{"compound": "NbCo5", "space_group": "Cmmm", "method": "r2SCAN with spin–orbit coupling", "Nb orbital moment for magnetization along the b axis [μ_B]": -0.002, "local orbital moment on Nb for spin quantisation along the c axis [μ_B]": -0.012}
{"compound": "LuAsO4", "space_group": "I41/amd", "method": "GW (G₀W₀@r2SCAN)", "computed direct gap Eg^dir [eV]": 7.01, "spectral weight of the quasiparticle peak at the VBM": 0.79, "Z factor at the conduction band edge": 0.84, "computed fundamental gap including spin–orbit effects [eV]": 7.00, "computed spin-orbit-corrected direct band-gap energy [eV]": 7.00}
{"compound": "EuPb", "space_group": "P4/mmm, no. 123", "method": "DFT-PBEsol", "Drude plasma frequency for carriers of each spin separately [eV]": 2.6, "density of states at the Fermi level per spin [per eV per atom]": 0.41, "λe-ph (spin-up and spin-down carriers, each)": 0.35, "transport electron-phonon coupling constant for each spin channel": 0.51}
{"compound": "SrGeO3", "space_group": "P-1, no. 2", "system": "C on the O site, site 2i at 0.31 0.63 0.67", "method": "r2SCAN with HSE06 band edges", "unpaired-spin count for q = 0": 0.00}